argutite (germanium oxide), substitutional P on the Ge site; r2SCAN with HSE06 band edges (remark: a further charge may be stable; this method missed its lab check); maximum stable charge state: 1 e; lowest thermodynamically stable charge state: 0.00 e
nitrogen substituting for oxygen in amorphous gallium zinc oxide with Ga:Zn = 1:1, O site with d(O–Ga) = 1.91 Å and d(O–Zn) = 1.98, 2.00, 2.02 Å in the defect-free cell; r2SCAN (remark: a learned potential made the glass; not checked against measurements, and a related check on crystals missed; a single hole may be bound too weakly; one site in one model); donor ionization energy (+/0): 0.73 eV; charge-state transition level (0/-) under the CBM: 0.65 eV; charge-state transition level (+/0) referenced to the VBM: 0.60 eV; acceptor ionization energy (0/-): 0.69 eV
AlClF2* → AlClF* + F* on Al/Co-terminated CoAl(110); r2SCAN+rVV10//rev-vdW-DF2 (remark: the same calculation in rev-vdW-DF2 missed its lab check; the slab's lower magnetic state isn't used); energy barrier for the surface reaction from the adsorbed initial state: 0.75 eV; saddle-point energy with respect to the gaseous reactant: -1.52 eV
gas-phase dissociation SeHEt⁺ → SeH⁺ + C2H5; ωB97M-V//ωB97X-D3(BJ) (remark: not checked against measurements); ΔE of dissociation at 0 K: 3.62 eV
low-density amorphous InGaZnO4 (4.75 g/cm³), Zn atom (bonded to 4 O; 3.83 Å from the defect) at interstitial H (charge -1; as H on metal; nearest metals Ga at 1.6 Å, Zn at 2.4 Å, Ga at 3.3 Å, Zn at 3.4 Å and Zn at 3.5 Å); r2SCAN (remark: not checked against measurements; a learned potential made the glass; usually not the lowest form at this charge; without the cell's charged background, about 0.2 eV higher per unit of positive charge; with the core hole its sign may differ); initial-state ΔBE(Zn 1s) vs. the Zn mean in the defect-free film: -0.36 eV; change in the atom's initial-state Zn 1s binding energy on introducing the defect: 0.01 eV
Co(0001) with its terrace covered by 4.8 Br per nm², etch step *CoBr + *Br → CoBr2(g) (the Co is an adatom, and takes Br from the terrace), 0.84 nm² surface cell; r2SCAN+rVV10 (remark: not checked against measurements); activation energy: 0.01 eV
diamond-cubic germanium, pair made of a P substitutional and the O interstitial, ground-state configuration in each charge state; HSE06; Ω_rel for q = +1 with EF at the valence-band maximum: 10.0 Å^3; charge-state +1 relaxation volume, Fermi level pinned to the conduction band edge: 18.2 Å^3; biaxial strain coefficient of the defect formation energy ((001) plane, tensile positive), lowest value over all orientations, charge state +1, Fermi energy at the valence-band edge: -64 meV/%; upper bound over defect orientations of the formation energy change per unit tensile biaxial strain in the (001) plane, charge +1, Fermi level at VBM: -56 meV/%; strain derivative of the defect formation energy for uniaxial stress along [110] (tensile strain positive), charge state +1, EF at the VBM, minimum over defect orientations: -80 meV/%; strain coefficient of the formation energy (tension positive) for uniaxial loading along [110] with free lateral relaxation, most positive over orientations, charge +1, Fermi level at EV: 17 meV/%
methylated amorphous SiO2 (a model of SiOCH), with 2.8 Si-CH3 and 1.4 OH per nm², reaction O-H* + Ru(C6H6)(chd) → O-Ru(C6H6)(chd·H)* (Ru(C6H6)(chd) = (benzene)(1,3-cyclohexadiene)ruthenium) at a full inhibitor layer of (dimethylamino)trimethylsilane (bound by SiMe3(NMe2) + H* → SiC3H9* + C2H7N; 0.7 per nm²), 1.45 nm² cell, gas at 10 Pa; transition-state theory on rev-vdW-DF2//r2SCAN+rVV10 (remark: not checked against measurements; one patch of a glass that a learned potential made; the product can fall back, so it assumes a further step that takes 1 s; the slab may have a lower form; with estimated vibrations); common logarithm of the net per-site reaction rate in s⁻¹ at 150 °C, competition from other reactions ignored: -17.6; common logarithm of the net per-site reaction rate in s⁻¹ at 250 °C, competition from other reactions ignored: -17.2; common logarithm of the net per-site reaction rate in s⁻¹ at 350 °C, competition from other reactions ignored: -17.0